Simulation summary

We ran r²SCAN+rVV10 on Ca-doped anatase TiO2 with 2 Ca substituting for Ti and 2 oxygen vacancies per 8 formula units (lowest arrangement found, stress-free) (remark: this method missed its lab check; the rutile cell is probably only metastable; the rutile cell is partly reconstructed; the anatase cell is probably only metastable; the anatase cell is partly reconstructed; these methods wrongly put other TiO2 phases below rutile) and found that its energy relative to rutile is -149.0 meV per formula unit. When gaseous AlMe2(NiPr2) (name: (diisopropylamido)dimethylaluminium) is calculated with ωB97X-D3(BJ), the zero-point energy is 7.305 eV. We ran LDA on planar-constrained hexagonal h-AlN with 16.7% of the cations replaced by Gd (clamped to the wurtzite phase's (0001) plane at +2% biaxial strain, one quasi-random Al40Gd8N48 cell) (remark: not checked against measurements) and found that its a-axis lattice parameter is 3.272 Å and its cell length c is 4.534 Å. We ran scalar-relativistic r²SCAN on the Be + Rb system (two neutral atoms in free space) (lowest electronic state found) and found that its E(next) − E(lowest) for the electron configurations found at R = 1.5 Å is 0.41 eV, its E(next) − E(lowest) for the electron configurations found at R = 1.6 Å is 0.36 eV, its E(next) − E(lowest) for the electron configurations found at R = 1.8 Å is 0.08 eV, its E(next) − E(lowest) for the electron configurations found at R = 2 Å is 0.33 eV, its E(next) − E(lowest) for the electron configurations found at R = 2.2 Å is 0.66 eV and its E(next) − E(lowest) for the electron configurations found at R = 2.4 Å is 0.35 eV. When a ferroelectric o-phase (Pca21) Hf0.5Zr0.5O2 (001) layer between two grounded Ti-terminated TiN (111) contacts (8 cation planes thick, ordered alloy, at -1% biaxial strain, rock-salt TiN strained to fit the film, abrupt single-domain model, polarization counted from cubic fluorite) is calculated with spin-polarized r²SCAN+rVV10 on geometries relaxed without spin (remark: the same calculation in r2SCAN+rVV10 missed its lab check; includes any change in the interface's bonding), the change in electron barrier height on polarisation reversal (pointing away from the electrode minus towards it) is 0.10 eV. We ran r²SCAN on cubic rocksalt (B1) AlN with 16.7% boron substitution on the cation sublattice (stress-free, one quasi-random Al40B8N48 cell) (remark: the same calculation in r2SCAN+rVV10 missed its lab check) and found that its relative energy with respect to the wurtzite phase is 438.0 meV per formula unit. We ran r²SCAN+rVV10//PBE0-D3(BJ) on the gas-phase reaction MoOF → MoO + F and found that its ΔH_r(T = 298 K) is 590.1 kJ mol⁻¹. We ran rev-vdW-DF2 on EtSH adsorbed on Ir(111), with a quarter layer of O in fcc hollows (2×2) (coverage 0.98 per nm², intact) and found that its shortest S(adsorbate)-Ir(surface) bond length is 2.34 Å. When an O atom (bonded to C and Si; one of 3 alike) of gaseous trimethoxy(methyl)silane (SiMe(OMe)3) (isolated molecule) is calculated with r²SCAN+rVV10, the bond distance R(O–C) is 1.42 Å and the bond distance R(O–Si) is 1.63 Å. We ran RPBE on r²SCAN geometries on Mo solute in W2C [No. 162] (rich limits set by the pure elements or spontaneous vacancies, ignoring other compounds) (remark: not checked against measurements) and found that its equilibrium activation energy for diffusion by the interstitial mechanism, relative to its most stable site (W-rich limit) is 6.86 eV and its equilibrium activation energy for diffusion by the interstitial mechanism, relative to its most stable site (C-rich limit) is 6.91 eV. When the process PFBr2(g) + e⁻ → PBr2(g) + F⁺(g) + 2e⁻ is calculated with r²SCAN-D4//ωB97X-D3(BJ) (remark: not checked against measurements), the thermochemical reaction threshold ΔE(0 K) is 22.33 eV. We ran LAK on r²SCAN geometries on an O atom (bonded to 1 In and 2 Ga; 2.84 Å from the defect) at an O vacancy holding one H (charge -1; as H on metal; the missing O was bonded to 3 In and 1 Ga; nearest metals Ga at 1.3 Å, In at 1.7 Å, In at 2.6 Å, In at 2.6 Å and In at 3.7 Å) in non-crystalline In-Ga oxide of metal composition In:Ga = 3:1 (remark: such values missed their lab check; a learned potential made the glass; metals trap two of the electrons, and in HSE06 such forms are almost never as stable as charge +1) and found that its nuclear quadrupole coupling constant C_Q of ¹⁷O is 5.39 MHz. When AlH(CH3)Cl* on Al/Ir-terminated IrAl(110) is calculated with rev-vdW-DF2 (remark: this method missed its lab check; a bond is so stretched that an adsorbate may be little more than its pieces), the binding energy to the surface (negative if bound) is -3.05 eV and the E_form using solid Al and CH4, HCl and H2 gases as references is -3.08 eV. We ran BEEF-vdW on rescaled rev-vdW-DF2 geometries on Al/Sc-terminated Al3Sc(111) with one outermost Al atom replaced by Si (remark: the same calculation in rev-vdW-DF2 missed its lab check on pure metals) and found that its substitution energy of Si for Al relative to bulk Si and bulk Al is -0.15 eV and its E_segr from a like site at 4.9 Å depth to this site (negative if exothermic) is -0.31 eV. We ran rev-vdW-DF2 on an adlayer of atomic Si on Co(0001) (0.85 nm² cell) (remark: lies above a mixture of thinner and denser layers in rev-vdW-DF2) and found that its Φ(θ = 4.7 nm⁻²) is 5.07 eV, its mean atoms-in-molecules (Bader) net charge per adsorbate at 4.7 per square nanometre is 0.19 e, its Φ(θ = 7.1 nm⁻²) is 4.97 eV, its mean atoms-in-molecules (Bader) net charge per adsorbate at 7.1 per square nanometre is 0.20 e, its Φ(θ = 9.4 nm⁻²) is 4.95 eV and its mean atoms-in-molecules (Bader) net charge per adsorbate at 9.4 per square nanometre is 0.16 e. When F interstitial at the coincidence-site-lattice interface between Al3Sc(111) and Ta-terminated TaN(0001) with the WC structure (one solute atom per 0.87 nm², matched at 1:4 surface cells, rotated by 0°, TaN strained by -1.6% and -1.6%) is calculated with RPBE (remark: not checked against measurements; an idealized interface, with no sites tried inside the TaN), the lowest segregation energy relative to an interstitial site in bulk Al3Sc (negative = favored) is -0.25 eV. We ran DD-PBE0 on HSE06 geometries on carbon replacing oxygen (C(O)) in baddeleyite-type HfO2 (charge +1, spin 1/2, on the O site with 3 Hf at a mean 2.08 Å, about C1 symmetry, nucleus: C with 1 O at 1.46 Å and 2 Hf at 2.14 to 2.20 Å, part of the defect and with the most spin) and found that its ¹³C isotropic hyperfine parameter a_iso is 87.1 MHz, its ¹³C anisotropic hyperfine parameter b (A∥ = a + 2b) is 64.4 MHz and its Voronoi spin population of the atom is 0.719 electrons. When an O atom (bonded to 2 In, 1 Ga and 1 Zn; 2.80 Å from the defect) at an O vacancy holding one H (charge +1; as H on metal; the missing O was bonded to 2 In and 2 Ga; nearest metals Ga at 1.8 Å, Ga at 2.0 Å, In at 2.3 Å, In at 2.4 Å and Ga at 3.4 Å) in amorphous mixed oxide of indium, gallium and zinc in the atomic proportions 4:1:1 is calculated with HSE06 on r²SCAN geometries (remark: such values missed their lab check; a learned potential made the glass), the nuclear quadrupole coupling constant C_Q of ¹⁷O is -1.89 MHz. When the Rh + Bi system (two neutral atoms in free space) (lowest electronic state found, classical scattering by the repulsive part of the potential, by centre-of-mass energy) is calculated with scalar-relativistic PBE0 (remark: not checked against measurements), the diffusion cross section at 100 eV is 5.75 Å², the diffusion cross section at 300 eV is 3.79 Å², the diffusion cross section at 1000 eV is 2.18 Å² and the diffusion cross section at 3000 eV is 1.22 Å². We ran rev-vdW-DF2 on the elementary step cyclo[CH(SiH2)CHCHCHCH]_ads → Cp_ads + SiH2_ads at the nickel/silicon-terminated NiSi(111) surface (remark: not checked against measurements) and found that its reaction energy E_rxn, non-interacting separate adsorbates is -0.32 eV. When surface decomposition of Ta(CH3)2Cl* to Ta(CH3)2* + Cl* on the Si termination of TaSi2(10-12) is calculated with harmonic transition-state theory on optB88-vdW//rev-vdW-DF2 (remark: the same calculation in rev-vdW-DF2 missed its lab check on barriers; the surface itself rearranges), the lg(k_fwd/s⁻¹) at 200 °C is 6.8, the lg(k_fwd/s⁻¹) at 300 °C is 8.0 and the lg(k_fwd/s⁻¹) at 400 °C is 8.8. We ran r²SCAN on an O atom (bonded to 4 In at 2.09 to 2.25 Å) in amorphous mixed oxide of indium, gallium and zinc in the atomic proportions 10:1:1 (defect-free, quenched sample 3) (remark: such values missed their lab check; a learned potential made the glass) and found that its nuclear quadrupole coupling constant C_Q of ¹⁷O is -2.85 MHz and its asymmetry parameter of the nuclear quadrupole interaction is 0.37. We ran r²SCAN on interstitial H in a stack of amorphous SiO2 between Ru(0001) electrodes with 1.1 more O per nm² (1.1 Å from the electrode's outer plane at interface 1, 10.5×10¹³ per cm²) (remark: one site in one model) and found that its Bader electrons gained by the electrode from the defect is -0.29, its nearest-neighbour distance of the H atom (H–Ru) is 1.89 Å and its net Bader charge of the H atom is -0.29 e. When initially bare GaN(10-10), after replacing 1.0 N per nm² by 3 Cl each (0.99 nm² cell) is calculated with r²SCAN+rVV10, the mean net atomic charge (Bader) of added Cl with 1 Ga neighbours is -0.60 e and the mean Cl-Ga bond distance for added Cl coordinated to 1 Ga is 2.147 Å.